trigonal Au₃Sb₂ in P-3m1, (11-20) surface plane, 9.9 Å thick layer
functional: GGA-PBEsol
calculated bandgap: 0.00 eV

ZrNb2N in P4/nmm, (101) surface, 9.4 Å film
functional: HISS
calculated bandgap: 0.00 eV